First-principles data

crystal, system, theory, remark, result
wurtzite gallium mononitride, "Al_Ga–Li_Ga complex, net spin 2 μB at charge 0 and 1 μB at charge -1", r2SCAN, from an extrapolated curve; such values missed their lab check, structural relaxation energy of the q = 0 state from the atomic positions of the q = -1 state 0.23 eV; mean number of phonons emitted (Huang–Rhys factor) on relaxing in charge state 0 from the charge -1 geometry 4.8
single V adatom on 4H-SiC(0001) with one H bonded to each top Si atom, -, transition-state theory on HSE06//r²SCAN+rVV10 with r²SCAN+rVV10's prefactor, the same calculation in r2SCAN+rVV10 missed its lab check on barriers, per-path rate constant for hopping in the lowest-barrier direction at 25 °C 7.7e+10 s⁻¹; per-path rate constant for hopping in the lowest-barrier direction at 100 °C 1.9e+11 s⁻¹
C_O + H near the interface of amorphous HfO2 on amorphous InGaZnO4, 6.7 Å into the amorphous InGaZnO4 from interface 1, r2SCAN, one site in one model; the passivant doesn't stay bonded at the defect; this method missed its lab check, "O–H separation at charge state +7 0.993 Å; harmonic O–H stretching wavenumber in charge state +7 3169 cm⁻¹; anharmonic ν̃(O–H) stretch, charge state +7 2841 cm⁻¹; harmonic O–deuterium stretch wavenumber, q = +7 2307 cm⁻¹; anharmonic O-D LVM wavenumber, q = +7 2135 cm⁻¹"
bare Ir(111), "band of the symmetric C-H stretch of CH3 bonded to N (5 modes per cell) at the reacting site after the step Ti(NMe2)4 → Ti(NMe2)3* + NMe2*, 1.0 nm² cell", PBEsol, the product may have lower forms, average length of the stretching bonds 1.113 Å
gaseous O3, name: ozone, G0W0@ωB97X-D3(BJ)//ωB97X-D3(BJ), spin-contaminated, "ionization energy of occupied level 1, counted from the highest, degenerate levels grouped 13.0 eV; ionization energy of occupied level 2, counted from the highest, degenerate levels grouped 13.4 eV; ionization energy of occupied level 3, counted from the highest, degenerate levels grouped 13.8 eV; ionization energy of occupied level 4, counted from the highest, degenerate levels grouped 19.7 eV; ionization energy of occupied level 5, counted from the highest, degenerate levels grouped 19.9 eV"
Ti at the coincidence interface of Cu(111) with Ta-terminated rock-salt TaN(111), "one solute atom per 0.72 nm², matched at 13:9 surface cells, rotated by 13.9°, TaN strained by -2.3% and -2.3%", r2SCAN, "this method missed its lab check; an idealized interface, with no sites tried inside the TaN; the partner has distorted; the conductor would break within itself first", "Rice-Wang change in cleavage work per impurity atom (negative when embrittling), impurity left on the TaN side of the cleaved interface 0.01 eV; ΔW_sep/A, solute on the TaN fracture surface 0.00 J/m2"
reaction TaCl* → Ta* + Cl* on Al-terminated Al3Ta(110) precovered with 17.2 Al per nm², 1.4 nm² cell, RPBE//rev-vdW-DF2, this method puts whole depositions too far uphill; the surface itself rearranges; an adsorbed state may be short-lived, Δ_rE for separately adsorbed species 1.44 eV
amorphous In-Ga-Zn-O (In:Ga:Zn = 10:1:1), "O atom (neighbours Ga at 1.88 Å (which has 4 O), In at 2.10 Å (6 O), In at 2.25 Å (5 O), Zn at 2.44 Å (5 O); 3.33 Å from the defect) at an O vacancy (charge +2; the missing O was bonded to 3 In and 1 Ga; nearest metals Ga at 2.0 Å, In at 2.3 Å, In at 2.4 Å, In at 2.9 Å and In at 3.5 Å)", LAK ΔSCF on r²SCAN geometries, "not checked against measurements; a learned potential made the glass; includes a lasting rearrangement of the glass; without the cell's charged background, about 0.2 eV higher per unit of positive charge", O 1s core-level shift (CLS) from the mean O binding energy in the pristine film 0.30 eV